Computed values

Q: What does r2SCAN give for MgNbZn6 (space group #123)?
A: The ρ × λ (worst axis) is 17.4 ×10⁻¹⁶ Ω m².